DFT results

ZrSiN2 [#59] by DFT-LDA -> volume 9.7 Å³/atom
CaSn2Sb2 [P-3m1] by PET-OMAD-S (machine-learned potential) -> volume 30.6 Å³/atom
Ba2TiMnO6 [#123] by GGA-PBE (remark: not the ground state) -> volume 12.7 Å³/atom
W3MoS2Se6 [#156] by GFN1-xTB (tight binding) -> volume 18.5 Å³/atom
CdSnS2 [R3m] by r2SCAN+rVV10 -> volume 27.1 Å³/atom
AgCuAl2 [#187], -1.5% biaxial strain in the (0001) plane by r²SCAN -> volume 14.5 Å³/atom
Mo2S3Se [Pmn21], +3% biaxial strain in the (010) plane by PET-MAD-S 1.6+D3(BJ) (machine-learned potential) -> volume 19.5 Å³/atom
WMo2N3 [#187], -2% biaxial strain in the (11-20) plane by PET-OMat-S (machine-learned potential) -> volume 9.9 Å³/atom
VTa [#164] by r²SCAN -> volume 16.2 Å³/atom
CuMn2S4 [#227], at 1.5 GPa by SevenNet-0 (machine-learned potential) -> volume 16.3 Å³/atom
ZrTi9Ge6 [#38], at 9 GPa by GGA-PBEsol -> volume 15.1 Å³/atom
Hf2Ni3Si4 [#64], +1% biaxial strain in the (001) plane by GGA-PBEsol -> volume 13.3 Å³/atom
ZrTi2N3 [P-3m1] by GGA-PBE -> volume 10.5 Å³/atom
ZrSnSe4 [#82], +3% biaxial strain in the (110) plane by GGA-PBEsol -> volume 31.2 Å³/atom
MnCoNi2B2 [Fmm2] by rVV10 -> volume 9.0 Å³/atom
Na3H6TaO7 [#146], +1.6% biaxial strain in the (0001) plane by PET-MAD-S 1.6+D3(BJ) (machine-learned potential) -> volume 9.8 Å³/atom
FePt2Pd [#123] by GGA-PBEsol (remark: not the ground state) -> volume 14.2 Å³/atom
1T-HfSe2 [#164] by DFT-LDA -> volume 23.1 Å³/atom
Ga3AlN4 [#156], +1.6% uniaxial strain along [0001] by PBEsol+D3 -> volume 11.2 Å³/atom
Au4In7Sn [#215] by MACE-MPA-0 (machine-learned potential) -> volume 25.1 Å³/atom
YNbPtZn [#6], +0.5% biaxial strain in the (001) plane by GGA-PBE -> volume 19.6 Å³/atom
LaRhGe3 [#107] by SevenNet-0 (machine-learned potential) -> volume 20.3 Å³/atom
HfSn3S2Se6 [P3m1], +1.6% biaxial strain in the (0001) plane by PBE+D3(BJ) -> volume 25.0 Å³/atom
Ta2SiGe [#25], +1.5% uniaxial strain along [010] by GGA-PBE -> volume 16.6 Å³/atom